Computed values

Q: What does harmonic transition-state theory on optB88-vdW//rev-vdW-DF2 give for the reaction Rh(acac)(cod)* → Rh(CH3C(O)CHC(CH2)O)(cod)* + H* on Rh(111) precovered with 7.6 O per nm² (1.57 nm² cell, acac: acetylacetonate, cod: 1,5-cyclooctadiene) (remark: the same calculation in rev-vdW-DF2 missed its lab check on clean surfaces' barriers; the layer rearranges into a higher form than its reference, and a lower one may exist; the layer has a lower arrangement that the search missed; the search may have missed a lower arrangement of the layer; may be too fast, as any rise to the separated fragments isn't counted)?
A: The log10(k1/s⁻¹), forward step, T = 200 °C is 1.6, the log10(k1/s⁻¹), forward step, T = 300 °C is 3.4 and the log10(k1/s⁻¹), forward step, T = 400 °C is 4.6.

Q: What does PBE0-D3(BJ)/SMD//B3LYP-D4 give for Si-H bond scission in SiH2(NH2)-H by HF2⁻ in aqueous solution, as a model of hydrogen-rich nitride or polysilazane (3 further explicit waters, etchant at 1 mol/L, an alternative to the lowest path found, associative path) (remark: this method missed its lab check)?
A: The Gibbs free energy of activation ΔG‡ at 25 °C for the greatest climb from the reactants or any previously reached minimum is 66.7 kJ mol⁻¹.

Q: What does DFT (PBEsol) give for Ru65Ta35 as a non-crystalline solid (melt-quenched) (remark: a learned potential made the glass)?
A: The density (ρ) is 14.2 g/cm³.

Task: estimate the harmonic transition-state theory on rev-vdW-DF2 result for the reaction Ni(CH2CHCH2)2* → Ni(CH2CHCH2)(CH2CHCH)* + H* on Ni/Si-terminated NiSi(111) precovered with 1.7 CH2CHCH2 per nm² (1.16 nm² cell) (remark: this method missed its lab check on clean surfaces' barriers; the layer rearranges into a higher form than its reference, and a lower one may exist; may be too fast, as any rise to the separated fragments isn't counted).
Answer: log10(k1/s⁻¹), forward step, T = 200 °C 6.5, log10(k1/s⁻¹), forward step, T = 300 °C 7.7, log10(k1/s⁻¹), forward step, T = 400 °C 8.6 and log10 of the reactive sticking probability at 300 °C, assuming no blocking by the layer 0.0

Q: What does r2SCAN meta-GGA give for a vacancy on the Ge site near the interface of SiO2 and relaxed Si0.25Ge0.75 (001) (3.3 Å into the Si0.25Ge0.75 from interface 2, at a site bonded to 3 Ge + 1 Si, Fermi level at the VBM of Si0.25Ge0.75, against Ge) (remark: one site in one model; not checked against measurements)?
A: The E_form(q = +1) is 3.55 eV and the E_form(q = -3) is 4.39 eV.

Q: What does r2SCAN + harmonic transition-state theory give for an O vacancy near the interface of amorphous SiO2 on rutile SnO2(101) (1.9 Å into the rutile SnO2 from interface 1, total charge 0, reaction: the O vacancy + H2 → 2 H on its cations) (remark: one path at one site in one model; the H2 is bound to the site; only H's modes are counted, with one too many at the saddle; no tunnelling; not checked against measurements)?
A: The KIE (kH/kD) of the forward reaction at 125 °C is 1.6, the KIE (kH/kD) of the forward reaction at 400 °C is 1.3, the reverse-rate isotope ratio, H over D, at T = 125 °C is 0.9 and the reverse-rate isotope ratio, H over D, at T = 400 °C is 0.9.

Task: estimate the r2SCAN+rVV10 result for the reaction Si-O + H2 → Si-H + H-O of one molecule with one Si-O bond in Hf2Si2O5N2 with an amorphous structure (at one 1.63 Å bond picked as typical, with the attacked Si bonded to 1 O and 3 N, and the leaving O to 2 Si at an angle of 132° to the bond) (remark: this method missed its lab check on reaction energies; a learned potential made the glass; the search is unsure in glasses with a metal; the attacked bond doesn't fully break).
Answer: reaction free energy (25 °C, 1 bar of each gas) 2.31 eV, reaction free energy (400 °C, 1 bar of each gas) 2.82 eV and reaction free energy (900 °C, 1 bar of each gas) 3.52 eV

Task: estimate the r2SCAN meta-GGA result for an In atom (bonded to 6 O; 2.85 Å from the defect) at interstitial H (charge -1; as H on metal; nearest metals Ga at 1.6 Å, In at 2.5 Å, In at 2.8 Å, In at 3.0 Å and Ga at 3.2 Å) in amorphous In-Ga-O with In:Ga = 2:1 (remark: such values missed their lab check, which had only other elements; a learned potential made the glass; usually not the lowest form at this charge).
Answer: C_Q (e²qQ/h) of ¹¹⁵In 287 MHz and quadrupolar asymmetry 0.21

Q: What does optB88-vdW//rev-vdW-DF2 give for the elementary step Ta(CH3O)4(NH2)* → Ta(CH3O)4(NH)* + H* on the N-terminated (10-11) surface of ε-phase TaN (remark: this method puts whole depositions too far uphill; a bond is so stretched that an adsorbate may be little more than its pieces)?
A: The ΔEr (each adsorbed species calculated separately) is -1.03 eV.

Q: What does r2SCAN meta-GGA give for the La-Ti pair (La_Hf–Ti_Hf) in HfZrO4 [Pc, #7] (an ordered alloy, in its lowest form at each charge) (remark: the pair may not be bound; not checked against measurements)?
A: The relaxation volume ΔV_rel of the -3 charge state, Fermi energy at the valence band edge is 18.2 Å3 and the V_rel (q = -3, EF = CBM) is 11.9 Å3.

Task: estimate the TASK result for interstitial H in the Si3N4/Si(111) interface region (0.8 Å into the amorphous Si3N4 from interface 2, bonded to 1 N at charge +1, bonded to 1 Si at charge -1) (remark: one site in one model; shallow levels aren't counted; the H stays a proton, with its electrons on the stack's own atoms).
Answer: stable charge state at the Si VBM 1 e and stable charge state at the Si CBM -1 e

Task: estimate the DFT (PBEsol) result for the band of the antisymmetric C-H stretch of CH3 bonded to Al (4 modes per cell) at the reacting site after the step O-SiMe3* + AlMe3 → O-AlMe2* + SiMe4 (earlier: SiMe3(NMe2) binds at O-H and loses NMe2 as HNMe2) on OH-terminated α-cristobalite SiO2(101) with 4.9 single Si-OH groups per nm² (1.6 nm² cell) (remark: the product may have lower forms).
Answer: bond length averaged over the stretching bonds 1.107 Å

Q: What does rev-vdW-DF2//r2SCAN+rVV10 give for the reaction H(g) → H(surface) on initially bare Ag(111), after adsorbing 3.5 H per nm² (0.86 nm² cell) (remark: r2SCAN+rVV10 missed its lab check)?
A: The coverage-averaged reaction energy, 0 → this coverage is -2.25 eV.

Q: What does r2SCAN meta-GGA give for a Ga atom (bonded to 4 O; 3.56 Å from the defect) at interstitial H (charge -1; as H on metal; nearest metals Ga at 1.5 Å, In at 2.3 Å, Ga at 3.2 Å, In at 3.3 Å and Ga at 3.3 Å) in amorphous In-Ga-O with In:Ga = 1:1 (remark: not checked against measurements; a learned potential made the glass; usually not the lowest form at this charge; without the cell's charged background, about 0.2 eV higher per unit of positive charge; with the core hole its sign may differ)?
A: The initial-state Ga 1s binding energy relative to the average for gallium in the defect-free film is -0.04 eV and the defect-induced initial-state shift in the Ga 1s binding energy of the same atom is -0.37 eV.

Q: What does binary-encounter-Bethe (BEB) theory on G0W0 levels//ωB97X-D3(BJ) give for gaseous Ru(Me-amd)2(CO) (name: carbonylbis(N,N'-dimethylacetamidinato)ruthenium) (remark: not checked against measurements)?
A: The σ_ion (total, electron impact, 50 eV) is 41.2 Å², the σ_ion (total, electron impact, 70 eV) is 43.5 Å², the σ_ion (total, electron impact, 100 eV) is 42.4 Å², the σ_ion (total, electron impact, 200 eV) is 33.9 Å², the σ_ion (total, electron impact, 500 eV) is 20.0 Å² and the σ_ion (total, electron impact, 1000 eV) is 12.2 Å².

Task: estimate the r2SCAN+rVV10//rev-vdW-DF2 result for H2* + Cl* → HCl* + H* on Al/Co-terminated CoAl(110) with a Cl precoverage of 7.7 per nm² (0.91 nm² cell) (remark: the same calculation in rev-vdW-DF2 missed its lab check on clean surfaces' barriers; the energy of spin polarization is rev-vdW-DF2's; DFT didn't follow the whole path; the slab's lower magnetic state isn't used; the clean surface's value is doubtful; it binds differently on the clean surface).
Answer: transition-state energy relative to that on the clean surface, both referenced to the gas phase 0.15 eV

Q: What does HSE06 hybrid DFT give for a Si vacancy with added 2 H near the interface of nitrided SiO2 on 4H-SiC(11-20) (2.2 Å into the 4H-SiC from interface 1) (remark: one site in one model; one charge is only metastable; the passivant doesn't stay bonded at the defect; the defect moves or rebonds away from this site; includes a wider rearrangement of the stack; its rebonding leaves an atom further out short of a bond; its depth differs with its charge; this method missed its lab check)?
A: The Fermi level above the 4H-SiC VBM at which charge states +4 and +2 have equal formation energy is -0.22 eV and the Fermi level above the 4H-SiC VBM at which charge states +3 and +2 have equal formation energy is -1.08 eV.

Q: What does rev-vdW-DF2 give for one Ca atom on a free-standing 1H-TaS2 sheet with an O impurity on one S site of the upper surface (where it lands from below)?
A: The net Bader charge of Ca is 1.46 e, the Hirshfeld magnetic moment of Ca is 0.00 μB, the total spin moment M_tot is 0.0 μB and the minimum Ca–S separation is 2.56 Å.

Task: estimate the RPBE//r2SCAN+rVV10 result for the reaction O-H* + (O)2SiHCl* → (O)3SiH* + HCl (later ligand exchange; following O-H* + SiHCl3 → O-SiHCl2* + HCl and then O-H* + O-SiHCl2* → (O)2SiHCl* + HCl; the grafted Si is bonded to two O of the surface) on hydroxylated α-Al2O3 substrate, (0001) face, bridging OH site density 15.3 nm⁻² (1.37 nm² cell) (remark: r2SCAN+rVV10 missed its lab check on barriers; the saddle covers only part of the step).
Answer: Ea,fwd, largest local-minimum-to-saddle rise 0.73 eV and overall activation energy, largest rise from any state to a later one, with desorption included 0.73 eV

Task: estimate the ωB97M-V//ωB97X-D3(BJ) result for gaseous Cr(CO)5(NH3) (name: amminepentacarbonylchromium) (remark: not checked against measurements; the double hybrid and the other functionals disagree).
Answer: vertical IP 7.26 eV

Task: estimate the ωB97M-V/SMD//B3LYP-D4 result for the aqueous cleavage of the Si-O bond of Si(C(CH3)3)(CH3)2-OSiH3 (a cluster model of a silylated oxide or low-k film) by H3PO4 (3 further explicit waters, etchant at 1 mol/L, direct path with no adduct) (remark: this method missed its lab check).
Answer: ΔE‡_elec(gas) contribution to ΔG‡ (25 °C) 10.8 kJ mol⁻¹, continuum solvation correction ΔΔG_solv to the free-energy barrier at 25 °C 55.0 kJ mol⁻¹, zero-point energy contribution to the Gibbs free energy of activation at 25 °C 6.0 kJ mol⁻¹, ΔH_therm contribution to ΔG‡(25 °C) -0.8 kJ mol⁻¹ and entropic component of the activation free energy (−TΔS, 25 °C) 56.9 kJ mol⁻¹

Q: What does r2SCAN meta-GGA give for BaTiO3 [P4mm, #99] (tetragonal perovskite structure, in tension along [101], other stresses relaxed) (remark: this method missed its lab check; in r2SCAN the structure is unstable, or nearly so, even before it's strained; the functionals may not fail in the same way; earlier instabilities weren't tested; the crystal gives way abruptly)?
A: The theoretical tensile strength, taken at the first true-stress peak is 8.97 GPa.

Task: estimate the harmonic transition-state theory on optB88-vdW//rev-vdW-DF2 result for MoO2Br2* → MoO2Br* + Br* on Mo(110) precovered with 14.3 Al/nm² (1.12 nm² cell) (remark: the same calculation in rev-vdW-DF2 missed its lab check on clean surfaces' barriers; may be too fast, as any rise to the separated fragments isn't counted).
Answer: log10 of the probability of reaction per surface impingement from the gas at 300 °C 0.0

Q: What does r2SCAN+rVV10 give for the band of the antisymmetric deformation of CH3 bonded to Si (2 modes per cell) at the reacting site after the step SiH3CH3(g) → SiH2CH3* + H* (at an adatom and the nearest rest atom (bare Si and bare Si)) on clean silicon (111)-2×2 with adatoms (1.5 nm² cell) (remark: not checked against measurements; the product may have lower forms)?
A: The infrared intensity I⊥ (per cell, field perpendicular to the surface plane) is 0.0 km/mol.

Task: estimate the RPBE//rev-vdW-DF2 result for Ir(hfac)(CO)2* → Ir(CF3C(O)CC(CF3)O)(CO)2* + H* on Ir(211) + 7.7 O/nm² (1.82 nm² cell, hfac: hexafluoroacetylacetonate) (remark: the barrier may be far too high, as the path may not begin at the reactant's lowest pose; it binds differently on the clean surface).
Answer: transition-state energy relative to that on the clean surface, both referenced to the gas phase 4.85 eV

Q: What does ωB97M-V/SMD//B3LYP-D4 give for the second intermediate in the aqueous cleavage of the Ge-O bond of GeF3-OSi(OH)3 (a cluster model of a silicate of Ge) by HF2⁻ (3 further explicit waters, etchant at 1 mol/L, associative path; at this point: adduct)?
A: The Ge–O(leaving group) Wiberg bond index is 0.57, the IAO charge on the central Ge atom is 1.85 e and the IAO charge on the leaving O is -0.98 e.

Q: What does rev-vdW-DF2 give for the elementary step *SiI3CH3 → *SiI2CH3 + *I on tetragonal-phase MoSi2(110) with mixed Mo/Si termination (remark: not checked against measurements)?
A: The ΔEr (each adsorbed species calculated separately) is -0.71 eV.

Q: What does RPBE on rescaled r2SCAN geometries give for one Cl atom captured by the Si monovacancy in ZrSi2 [Cmcm, #63] (the lowest of the inequivalent Si sites) (remark: not checked against measurements; includes the vacancy's move to another kind of site)?
A: The log₁₀(N_vac/N_host) for a trapped Cl fraction of 0.5 at T = 100 °C is -47.4, the log₁₀(N_vac/N_host) for a trapped Cl fraction of 0.5 at T = 400 °C is -26.4 and the log₁₀(N_vac/N_host) for a trapped Cl fraction of 0.5 at T = 800 °C is -16.6.

Q: What does r2SCAN meta-GGA give for α-Ga2O3 (R-3c) doped with Zr on 6.25% of the Ga sites (2.6×10²¹ cm⁻³) (periodic array of neutral dopants, at the undoped r2SCAN lattice, no spin-orbit coupling) (remark: not checked against measurements; the Fermi level is uncertain)?
A: The EF relative to the CB edge is 1.595 eV.

Task: estimate the r2SCAN meta-GGA result for a Zn atom (neighbours O at 1.84, 1.93, 1.94 and 2.10 Å; nearest metal Ga at 2.89 Å; 2.39 Å from the defect) at an O vacancy (charge +2; the missing O was bonded to 1 In, 1 Ga and 1 Zn; nearest metals In at 2.1 Å, Ga at 2.1 Å, Zn at 2.4 Å, In at 3.2 Å and Ga at 3.3 Å) in a-In–Ga–Zn–O with cation ratio In:Ga:Zn = 3:1:1 (remark: not checked against measurements; a learned potential made the glass; without the cell's charged background, about 0.2 eV higher per unit of positive charge; with the core hole its sign may differ).
Answer: initial-state Zn 1s binding energy relative to the average for zinc in the defect-free film 0.17 eV and defect-induced initial-state shift in the Zn 1s binding energy of the same atom 0.53 eV

Task: estimate the optB88-vdW on rev-vdW-DF2 geometries result for an ordered monolayer of the amine C6H7N (R-NH2 → RNH2*, R = phenyl) on bare (10-10)-oriented GaN surface (4.06 molecules per nm², 2 per cell) (remark: this kind of calculation missed its lab check; such changes were mostly too negative; protons moved, so the layer isn't quite the equation's product).
Answer: coating-induced work function change Δφ from the vacuum level shift under flat-band conditions -0.76 eV

Q: What does PBE0-D3(BJ) on r2SCAN+rVV10 geometries give for the reaction Hf-O + HBr → Hf-Br + H-O of one molecule with one Hf-O bond in HfAl2O5 with an amorphous structure (at one 2.04 Å bond picked for a low transition state and for a low product, with the attacked Hf bonded to 7 O, and the leaving O to 3 Hf at angles of 99° and 111° to the bond) (remark: a learned potential made the glass)?
A: The calculated band gap at Γ of the host cell before the molecule is added is 6.58 eV.